Calculated properties

When CdN3O6Tl [R3] is calculated with DFT-r2SCAN, the enthalpy of formation is -0.49 eV/atom.
When GeRhZr [P-62m] is calculated with DFT-r2SCAN, the CIELAB lightness L* is 76, the CIE a* is -2, the CIELAB yellow-blue coordinate b* is -3 and the chroma in the CIE L*a*b* colour space is 3.
We ran DFT-r2SCAN on GeV7 [Pm-3] and found that its Re(ε) at 633 nm is -3.3 and its imaginary part of the dielectric constant at a wavelength of 633 nm is 32.
We ran DFT-r2SCAN on NaO8Tc2Tl3 [C2/m] and found that its mean net atomic charge of Na from Bader analysis is 0.90 e, its mean net atomic charge of Tl from Bader analysis is 0.81 e, its mean net atomic charge of Tc from Bader analysis is 2.34 e and its mean net atomic charge of O from Bader analysis is -1.00 e.
We ran DFT-r2SCAN on MgP2Pt7Sb2 [I4/mmm] and found that its unscreened Drude plasma frequency ħω_p is 4.28 eV, its smallest principal value of unscreened ħω_p is 3.25 eV, its lowest plasmon energy ħω_pl is 17.00 eV, its solar absorptance at zero transmittance is 37 %, its visible transmittance T_vis at a film thickness of 10 nm is 16 % and its hyperbolic window width is 0.00 eV.
We ran r²SCAN+rVV10 on Br5CaGeNa [C2/c] and found that its enthalpy of formation is -1.45 eV/atom.
We ran r²SCAN+rVV10 on Rb2ReS4 [Pnma] and found that its DOS at the Fermi level (SOC included) is 0.44 per eV per atom.
When As4HfNi2Pd2Ti2 [Pm] is calculated with DFT-r2SCAN, the DOS at the Fermi level (SOC included) is 0.14 per eV per atom.